crystal & space group & theory & energy cost of replacing a hole with a proton [eV] \\
\hline
MgSc2O4 & Fd-3m & derived from the study of a defect (r2SCAN, against HSE06's band edges), and from the study of self-trapping (r2SCAN, with the carrier's self-interaction removed) & -1.29 \\
apatite-type Ba5FO12V3 & - & derived from the study of a defect (r2SCAN, against HSE06's band edges), and from the study of self-trapping (r2SCAN, with the carrier's self-interaction removed) & -1.48 \\
orthorhombic ErO3Pr & Pnma & derived from the study of a defect (r2SCAN, against HSE06's band edges), and from the study of self-trapping (r2SCAN, with the carrier's self-interaction removed) & -1.34 \\
Ba2HfO4 & I4/mmm & derived from the study of a defect (r2SCAN, against HSE06's band edges), and from the study of self-trapping (r2SCAN, with the carrier's self-interaction removed) & -1.16 \\
triclinic GeO3Sr & P-1 & derived from the study of a defect (r2SCAN, against HSE06's band edges), and from the study of self-trapping (r2SCAN, with the carrier's self-interaction removed) & -1.88 \\
tetragonal Hf3O16Si4Ti & P-4m2 & derived from the study of a defect (r2SCAN, against HSE06's band edges), and from the study of self-trapping (r2SCAN, with the carrier's self-interaction removed) & -1.64 \\
RbGa3O5 & Pna21 & derived from the study of a defect (r2SCAN, against HSE06's band edges), and from the study of self-trapping (r2SCAN, with the carrier's self-interaction removed) & -1.63 \\
monoclinic As2O7Zn2 & C2/c & derived from the study of a defect (r2SCAN, against HSE06's band edges), and from the study of self-trapping (r2SCAN, with the carrier's self-interaction removed) & -1.61 \\